Q: What does RPBE//r2SCAN+rVV10 give for hydroxylated α-cristobalite SiO2(101) (4.9 single silanols/nm²) after adsorption of 0.6 HCl/nm² (1.63 nm^2 surface supercell)?
A: The vacuum-level shift ΔE_vac from the unmodified surface, with the slab-interior potential as reference is -0.01 eV.

Task: estimate the r2SCAN+rVV10 result for the clean (2×2) adatom-reconstructed Si(111) surface, with rest atoms, after uptake of 1.3 H atoms/nm² (1.53 nm^2 surface supercell) (remark: this method missed its lab check on level shifts).
Answer: vacuum-level shift ΔE_vac from the unmodified surface, with the slab-interior potential as reference -0.08 eV

Task: estimate the rev-vdW-DF2//r2SCAN+rVV10 result for a rearranged form of bare β-Ga2O3(010), after adsorbing 2.9 HF per nm² (1.37 nm² cell) (remark: a rebuilt layer, which a real surface needn't reach).
Answer: vacuum-level shift ΔE_vac from the unmodified surface, with the slab-interior potential as reference -1.28 eV

Q: What does rev-vdW-DF2//r2SCAN+rVV10 give for anatase TiO2(101) after O-to-F exchange of 7.8 O atoms/nm² (2 F per O removed), starting from the clean surface (1.16 nm^2 surface supercell) (remark: a rebuilt layer, which a real surface needn't reach)?
A: The vacuum-level shift ΔE_vac from the unmodified surface, with the slab-interior potential as reference is 1.72 eV.

Task: estimate the RPBE//r2SCAN+rVV10 result for the initially bare monoclinic HfO2 (-111) surface after exchanging 10.7 O nm⁻² for 2 F apiece (1.31 nm^2 surface supercell) (remark: a rebuilt layer, which a real surface needn't reach).
Answer: vacuum-level shift ΔE_vac from the unmodified surface, with the slab-interior potential as reference 1.98 eV

Q: What does RPBE//r2SCAN+rVV10 give for AlN(10-10), with one NH2 on each top Al and one H on each top N, after replacing 4.3 NH2 per nm² by F (0.93 nm² cell)?
A: The vacuum-level shift ΔE_vac from the unmodified surface, with the slab-interior potential as reference is 1.36 eV.

Q: What does RPBE//r2SCAN+rVV10 give for originally adsorbate-free β-Si3N4(10-10) following uptake of 1.5 Cl atoms nm⁻² (1.32 nm^2 surface supercell) (remark: a rebuilt layer, which a real surface needn't reach)?
A: The vacuum-level shift ΔE_vac from the unmodified surface, with the slab-interior potential as reference is -0.20 eV.

Q: What does HSE06//r2SCAN+rVV10 give for the initially bare (0001) surface of α-Al2O3 after O → 2 Br exchange at 5.1 O sites per nm² (1.37 nm^2 surface supercell) (remark: a rebuilt layer, which a real surface needn't reach)?
A: The vacuum-level shift ΔE_vac from the unmodified surface, with the slab-interior potential as reference is 3.28 eV.

Task: estimate the rev-vdW-DF2//r2SCAN+rVV10 result for OH-terminated a-InGaZnO4 with 5.2 HF/nm² adsorbed (rearranged structure) (1.16 nm^2 surface supercell) (remark: a rebuilt layer, which a real surface needn't reach; one patch of a glass that a learned potential made).
Answer: vacuum-level shift ΔE_vac from the unmodified surface, with the slab-interior potential as reference 0.79 eV

Task: estimate the r2SCAN+rVV10 result for F adsorbed on clean GaN(10-10), coverage 12.2 nm⁻² (0.99 nm^2 surface supercell) (remark: a rebuilt layer, which a real surface needn't reach).
Answer: vacuum-level shift ΔE_vac from the unmodified surface, with the slab-interior potential as reference 1.93 eV

Q: What does rev-vdW-DF2//r2SCAN+rVV10 give for fluorinated m-ZrO2(001), with 7.5 bridging F per nm², after adsorbing 3.7 HF per nm² (1.07 nm^2 surface supercell)?
A: The vacuum-level shift ΔE_vac from the unmodified surface, with the slab-interior potential as reference is 0.03 eV.

Q: What does RPBE//r2SCAN+rVV10 give for a wurtzite ZnO(0001) slab prefluorinated with 5.6 bridge-site F/nm² and then modified by substituting 2 F for each of 0.9 O/nm² (1.08 nm^2 surface supercell) (remark: a rebuilt layer, which a real surface needn't reach; the polar slab has an unscreened field)?
A: The vacuum-level shift ΔE_vac from the unmodified surface, with the slab-interior potential as reference is 0.18 eV.